Calculated properties

amorphous In-Zn mixed oxide with a molar In-to-Zn ratio of 1:5, Zn atom (bonded to 4 O; 2.83 Å from the defect) at an O vacancy holding one H (charge +1; as H on metal; the missing O was bonded to 2 In and 1 Zn; nearest metals Zn at 2.0 Å, In at 2.1 Å, In at 2.5 Å, Zn at 2.8 Å and Zn at 3.2 Å); HSE06 on r2SCAN geometries (remark: such values missed their lab check; a learned potential made the glass); ⁶⁷Zn C_Q 15.1 MHz
amorphous In-Zn mixed oxide with a molar In-to-Zn ratio of 1:2, Zn atom (bonded to 4 O; 2.75 Å from the defect) at an O vacancy (charge +2; the missing O was bonded to 1 In and 3 Zn; nearest metals Zn at 2.3 Å, In at 2.4 Å, Zn at 2.8 Å, Zn at 2.9 Å and Zn at 3.0 Å); LAK on r2SCAN geometries (remark: such values missed their lab check; a learned potential made the glass); ⁶⁷Zn C_Q 43.4 MHz
amorphous Ga-Zn mixed oxide with a molar Ga-to-Zn ratio of 1:5, Zn atom (neighbours O at 1.93, 1.95 and 1.97 Å; H at 1.69 Å; nearest metal Zn at 2.63 Å; 1.69 Å from the defect) at interstitial H (charge -1; as H on metal; nearest metals Zn at 1.7 Å, Zn at 2.0 Å, Zn at 2.4 Å, Zn at 2.5 Å and Zn at 2.9 Å); LAK on r2SCAN geometries (remark: such values missed their lab check; a learned potential made the glass; usually not the lowest form at this charge); ⁶⁷Zn C_Q -5.8 MHz; η (EFG) 0.81
amorphous Ga-Zn mixed oxide with a molar Ga-to-Zn ratio of 1:1, Zn atom (bonded to 5 O; to 4 O without the defect; 3.87 Å from the defect) at an O vacancy holding two H (charge 0; as two H on metals; the missing O was bonded to 2 Ga and 1 Zn; nearest metals Ga at 1.8 Å, Zn at 2.0 Å, Zn at 3.0 Å, Zn at 3.1 Å and Ga at 3.2 Å); DFT (r2SCAN) (remark: such values missed their lab check; a learned potential made the glass; includes a lasting rearrangement of the glass); ⁶⁷Zn C_Q 28.9 MHz; η (EFG) 0.20
amorphous Ga-Zn mixed oxide with a molar Ga-to-Zn ratio of 1:2, Zn atom (neighbours O at 1.93, 1.95, 1.97 and 2.06 Å; nearest metal Zn at 2.98 Å; 2.24 Å from the defect) at an O vacancy (charge +2; the missing O was bonded to 1 Ga and 3 Zn; nearest metals Ga at 1.8 Å, Zn at 2.2 Å, Zn at 2.3 Å, Zn at 2.3 Å and Zn at 3.1 Å); HSE06 on r2SCAN geometries (remark: such values missed their lab check; a learned potential made the glass; the sign means little, as η is near 1); ⁶⁷Zn C_Q 8.3 MHz; η (EFG) 0.95
a-InGaZnO (In:Ga:Zn = 1:3:6), Zn atom (bonded to 4 O; 3.08 Å from the defect) at an O vacancy with one H 2.3 Å away (charge -1; as H on metal; the missing O was bonded to 1 Ga and 3 Zn; the metals nearest to the vacant site are Ga at 1.5 Å, Zn at 1.7 Å, Zn at 1.7 Å, Zn at 2.6 Å and In at 3.4 Å); LAK on r2SCAN geometries (remark: such values missed their lab check; a learned potential made the glass; metals trap two of the electrons, and in HSE06 such forms are almost never as stable as charge +1); ⁶⁷Zn C_Q 9.0 MHz